| Crystal | Space group | Case | Functional | Remark | Result | lab value |
|---|---|---|---|---|---|---|
| WReS2Se2 | Pm | +1.5% biaxial strain in the (001) plane | r²SCAN | - | density of electronic states g(E) within roughly 0.4 eV on either side of the Fermi level 0.389 states/eV per atom | - |
| ordered Si0.5Ge0.5 | P63/mmc | - | r²SCAN | - | cell volume per atom 17.8 Å³/atom | - |
| C11b tungsten silicide | - | (001) biaxial strain, ε = -3.6% | WC | - | density of electronic states g(E) within roughly 0.2 eV on either side of the Fermi level 0.113 states/eV per atom; strain energy 61.77 meV/atom; direction-averaged in-plane stress σ_ip (positive for tension) -21.63 GPa | - |
| PbHfO3 | I4/m | - | r2SCAN+rVV10 | - | electron band mass 0.39 mₑ | - |
| rutile MgF2 | P42/mnm | -1.2% biaxial strain in the (001) plane | mBJ | - | calculated lowest direct band-gap energy E_dir 10.95 eV | unstrained MgF2 (P42/mnm): band gap = 12.0 eV |
| ZnCdMgO3 | P-3m1 | P-3m1 configuration, 33% heteroatomic pairs | TPSS | doubtful: it includes the strain energy of another functional's geometry | energy relative to the P3m1 ordering 0.066 meV/atom | - |
| Hg7Mn4Eu13 | R3m | - | PBE+U | - | maximum local spin moment 6.830 μ_B | - |
| rhombohedral perovskite caesium germanium chloride | - | ε = +1.5% along [1-100], all other strain components zero | GGA-PBEsol | - | calculated band gap 2.04 eV | - |
| Pb2SeTe | P4/mmm | +1.5% uniaxial strain along [110] | r²SCAN | without LO-TO splitting | highest phonon wavenumber at q = 0 (without LO–TO splitting) 78 cm⁻¹ | - |
| GaAlN2 | Cm | -2% biaxial strain in the (010) plane | GGA-PBE | - | electron band mass 0.25 mₑ | - |
| AgHgO | F-43m | - | GGA-PBE | - | density of electronic states g(E) within roughly 0.2 eV on either side of the Fermi level 0.258 states/eV per atom; mean Fermi speed 6.431 10⁵ m/s; Hill-averaged shear modulus G_H 9.27 GPa; VRH-averaged elastic modulus E 26.79 GPa; single-crystal elastic constant C11 117.3 GPa; single-crystal elastic constant C12 62.72 GPa | - |
| Hg3Bi | Fm-3m | - | r²SCAN | doubtful | density of electronic states g(E) within roughly 0.2 eV on either side of the Fermi level 0.416 states/eV per atom | - |
| Mn2BiScO6 | R3 | +3.6% uniaxial strain parallel to [0001] | PBE0 | - | magnetic moment per atom 0.80 μB per atom | - |
| Zn2Cd4S3Se3 | P3m1 | - | PET-OMAD-S (machine-learned potential) | - | wavenumber of the lowest-lying optical phonon at the Brillouin zone centre (negative if imaginary) 24.08 cm⁻¹ | - |
| AlGa2P3 | P3m1 | (0001) biaxial strain, ε = +1.2% | GGA-PBEsol | without LO-TO splitting | highest phonon wavenumber at q = 0 (without LO–TO splitting) 457 cm⁻¹ | - |
| ReMo2WSe8 | Pmm2 | - | rev-vdW-DF2 | - | calculated band gap 0.00 eV | - |